DFT results

1. amorphous MoO3 with 4.1 OH per nm² (a model of molybdenum's native oxide), reaction O-H* + HfCpCl3 → O-Hf(C5H5)Cl2* + HCl (HfCpCl3 = trichloro(cyclopentadienyl)hafnium), 1.46 nm² cell, gas at 10 Pa: transition-state theory on rev-vdW-DF2//r2SCAN+rVV10 (remark: this method missed its lab check on sticking probabilities; one patch of a glass that a learned potential made) log10 of the net rate per site in s⁻¹ at 150 °C, ignoring competing reactions 1.2, log10 of the net rate per site in s⁻¹ at 250 °C, ignoring competing reactions 1.1, log10 of the net rate per site in s⁻¹ at 350 °C, ignoring competing reactions 0.9, log10 of the net rate per site in s⁻¹ at 450 °C, ignoring competing reactions 0.7
2. bare Ir(111), etch step NF3(g) → F (on 1 Ir) + NF2 (on 1 Ir) (NF3 breaking its N-F bond), 1.02 nm² cell: transition-state theory on r2SCAN+rVV10 (remark: not checked against measurements) log10 of the reaction rate per free site (s⁻¹) from the gas at 1 Torr and 250 °C 4.8, log10 of the reaction rate per free site (s⁻¹) from the gas at 1 Torr and 600 °C 3.6, log10 of the first-order rate constant in s⁻¹ for reaction of the adsorbed reactant at 25 °C 11.2, log10 of the first-order rate constant in s⁻¹ for reaction of the adsorbed reactant at 250 °C 11.9, log10 of the first-order rate constant in s⁻¹ for reaction of the adsorbed reactant at 600 °C 12.3
3. SiCl2(ads) → SiCl(ads) + Cl(ads) on the W(110) surface: harmonic transition-state theory on RPBE//rev-vdW-DF2 (remark: further bonds break past the saddle) log₁₀ of the forward rate constant kf (s⁻¹) at 200 °C 12.0, log₁₀ of the forward rate constant kf (s⁻¹) at 300 °C 12.1, log₁₀ of the forward rate constant kf (s⁻¹) at 400 °C 12.2, log10(k_rev/s⁻¹) at 300 °C, per site at unit coverages -0.3, log10 of the probability of reaction per surface impingement from the gas at 300 °C 0.0
4. pseudomorphic Al0.25Ga0.75N/GaN(0001), N atom (bonded to 4 Ga at 1.91 to 1.97 Å; 2.4 Å from the defect's centre; 6.1 Å into the GaN from the interface at the N face (000-1) of GaN) at interstitial H (charge -1; 5.5 Å into the GaN from the interface at the Ga face (0001) of GaN) in a stack: PBEsol ΔSCF on HSE06 geometries (remark: atoms' shifts narrowly missed their lab check; one small model of the interface; the alloy is an ordered stand-in) XPS binding-energy shift of N 1s from the same atom's defect-free value -0.75 eV, initial-state term of ΔEB(N 1s) relative to the same atom in the defect-free model -0.72 eV, final-state component of the N 1s CLS vs. the same atom in the defect-free cell -0.03 eV
5. gaseous OPh, name: phenoxyl radical: CCSD(T)//ωB97X-D3(BJ) (remark: not checked against measurements) vertical ionization energy 8.60 eV, vertical electron affinity 2.16 eV, vertical photodetachment energy of the anion 2.31 eV
6. amorphous In-Ga mixed oxide with a molar In-to-Ga ratio of 1:1, Ga atom (bonded to 4 O; to 5 O without the defect; 3.56 Å from the defect) at interstitial H (charge +1; as a hydroxyl; nearest metals In at 2.7 Å, In at 2.7 Å, In at 2.7 Å, Ga at 3.0 Å and In at 3.3 Å): r2SCAN meta-GGA (remark: not checked against measurements; a learned potential made the glass; without the cell's charged background, about 0.2 eV higher per unit of positive charge; with the core hole its sign may differ) initial-state chemical shift of the Ga 1s binding energy from its mean in the defect-free film 0.16 eV, initial-state gallium 1s core-electron binding energy minus that of the same atom without the defect 0.28 eV
7. acid dissociation [SrF(H2O)7]⁺ ⇌ [SrF(OH)(H2O)6] + H⁺ in water: ωB97M-V/SMD//B3LYP-D4 with 12 explicit outer waters (remark: this method missed its lab check; the method's mean absolute error on like measurements is 1.6 log units) acid dissociation constant (pKa) at 25 °C 13.2, standard-state reaction Gibbs free energy (25 °C) 75.1 kJ/mol
8. InGaZnO4 (R3m) doped with aluminum to 4.9×10²⁰ atoms/cm³ (4% of the zinc sites), crystal with Ga and Zn in separate layers, periodic array of neutral dopants, at the undoped r2SCAN lattice, no spin-orbit coupling: LAK on r2SCAN geometries (remark: not checked against measurements) valence-band shift ΔEv relative to the undoped crystal, aligned at the host cores -0.027 eV, spectral weight retained by the valence band edge 88 %, Al-projected weight of the valence-band edge 0.0 %, doping-induced conduction band edge shift (aligned at the host cores) -0.015 eV, Bloch character retained by the conduction band edge 100 %, fraction of the conduction band edge state on aluminum 0.3 %
9. α-quartz SiO2 (space group P3221), Ir on Si's site, charge 0, spin 3/2, about C1 symmetry, nucleus: O with 1 Si at 1.61 Å and 1 Ir at 1.84 Å, 1.84 Å from the atom with the most spin: r2SCAN on HSE06 geometries ¹⁷O quadrupole coupling constant -4.83 MHz, Voronoi spin population of the atom 0.279 electrons
10. o-HfO2 (space group Pca2_1, orthorhombic), Na on the Hf site: DD-RSH-CAM nearest-neighbor Na-O distance (charge state -3) 2.18 angstrom, magnitude of the Na displacement from its lattice site for defect charge -3 0.07 angstrom
11. diffusion of the Mo self-interstitial in bulk tetragonal MoSi2: rev-vdW-DF2 (remark: the same calculation in r2SCAN missed its lab check) migration energy 1.26 eV
12. hydrogen interstitial in low-density a-InGaZnO4 with a density of 5.24 g cm⁻³, 168-atom sample no. 4, Fermi level at the conduction band minimum, against ½H2: r2SCAN meta-GGA (remark: a learned potential made the glass; the activation energy is too high, to judge by measurements) E_f + Em (lowest formation energy, long-range migration barrier), q = +1 0.12 eV
13. p(2×2) asymmetric-dimer reconstruction of clean Si(100), Cr atom (bonded to 6 C) of intact adsorbed Cr(CO)6, coverage 0.85 per nm²: r2SCAN ΔSCF on r2SCAN+rVV10 geometries (remark: not checked against measurements; less sure, as electrons probably drifted into a level that the hole pulls down; less sure for a transition metal in a compound) Cr 2p3/2 binding energy shift relative to Cr bonded to 6 C in gas-phase Cr(CO)6 -1.52 eV, screening contribution to the Cr 2p3/2 binding energy shift with respect to Cr bound to 6 C atoms in gaseous Cr(CO)6 -1.67 eV
14. Si-alloyed polar Pca2₁ HfO2 with Si on 6.25% of cation sites, stress-free, one quasi-random Hf30Si2O64 cell, single domain, axis 1 the long one and 3 along the polarization as counted from fluorite: DFT (PBEsol) (remark: not checked against measurements) stiffness tensor element c44 82 GPa, stiffness tensor element c55 48 GPa, stiffness tensor element c66 99 GPa
15. atomic Cl adsorbed on fluorinated monoclinic ZrO2(-111), with 18.0 F per nm², coverage 0.75 per nm²: r2SCAN+rVV10 (remark: not checked against measurements; the surface is metastable, as it has a lower form) E_ads (negative for stable adsorption) -0.44 eV, ΔE_ads relative to ½ Cl2(g) 0.87 eV
16. Cu substituting for Si at the coincidence interface of Si-terminated CoSi2(111) with β-Si3N4(0001), substituting for Si 2.3 Å from the interface plane, one solute atom per 0.49 nm², matched at 4:1 surface cells, rotated by 0°, Si3N4 strained by -1.2% and -1.2%: r2SCAN meta-GGA (remark: not checked against measurements; an idealized interface, with no sites tried inside the Si3N4) segregation energy relative to a substitutional site in bulk CoSi2 (negative = favorable segregation) -0.46 eV
17. single Au atom on freestanding graphene with a four-atom vacancy (one C atom and its three neighbours missing): r2SCAN+rVV10 (remark: not checked against measurements; the atom falls into the opening, which then holds it; a hop in from further out wasn't calculated; leaving the opening costs more) barrier to cross the sheet from its landing position 0.00 eV
18. wurtzite-structure Al0.67Sc0.33N with 16.7% of its cation sites occupied by La, (0001) film at +3% biaxial strain, one quasi-random Al24Sc16La8N48 cell, lowest unconstrained path found for polarization reversal in 48 formula units: HSE06 on r2SCAN+rVV10 geometries (remark: not checked against measurements) ferroelectric switching barrier 20.1 meV per formula unit
19. Zr (space group P6_3/mmc, hexagonal), Ni impurity: PBEsol on r2SCAN geometries (remark: the same calculation in r2SCAN missed its lab check on differences between solutes) equilibrium activation enthalpy of vacancy-assisted diffusion, with its most stable site as the zero of energy 2.81 eV
20. clean (100) surface of TiN, reaction BuCCH → C6H9* + H* (by C-H scission, with the H going to the surface's N; BuCCH = 1-hexyne), 1.16 nm² cell, gas at 10 Pa: transition-state theory on rev-vdW-DF2//r2SCAN+rVV10 (remark: this method missed its lab check on sticking probabilities; the product can fall back, so it assumes a further step that takes 1 s; with estimated vibrations) log10 of the net rate per site in s⁻¹ at 150 °C, ignoring competing reactions -12.8, log10 of the net rate per site in s⁻¹ at 250 °C, ignoring competing reactions -13.0, log10 of the net rate per site in s⁻¹ at 350 °C, ignoring competing reactions -13.1, log10 of the net rate per site in s⁻¹ at 450 °C, ignoring competing reactions -13.1
21. solid Al(thf)Br3, molecular crystal, space group P21, an ordered model of a disordered crystal: rev-vdW-DF2 mean Al–Br bond distance 2.298 angstrom, mean Al–O bond distance 1.846 angstrom, shortest non-bonded Br...H distance between molecules 2.87 angstrom, closest intermolecular Br···Br contact 3.78 angstrom, shortest non-bonded Br...O distance between molecules 3.47 angstrom, shortest non-bonded Br...Al distance between molecules 4.12 angstrom
22. zinc-blende GaP (space group F-43m), In on Ga's site, neutral: HSE06 hybrid DFT onsite force constant Φii of the indium atom along any direction 10.9 eV/Å²
23. hydroxylated (0001) surface of wurtzite ZnO with 5.6 bridging OH groups per nm², band of the symmetric Mo-O stretch of O bonded to Mo and Zn (mixed with the skeletal bend at Zn bonded to four O; one mode per cell) at the reacting site after the step O-H* + MoO2Cl2 → O-MoO2Cl* + HCl, 1.1 nm² cell: rev-vdW-DF2 (remark: such values missed their lab check in r2SCAN+rVV10; the slab has an unscreened polarization field; the product may have lower forms) harmonic frequency ω 819 cm⁻¹
24. first transition state in the aqueous cleavage of the Al-O bond of Al(OH)2(H2O)-OSi(OH)3 (a cluster model of a silicate of Al) by HF2⁻ with NH4⁺, 3 further explicit waters, etchant at 1 mol/L, its parts already together, a path on which the metal first binds the new group; at this point: Al-F forms and H transfer: ωB97M-V/SMD//B3LYP-D4 WBI(Al–O_leaving) 0.56, IAO charge on the central Al atom 1.53 e, charge of the departing O atom in the intrinsic atomic orbital basis -1.06 e, WBI of the forming Al–F bond 0.14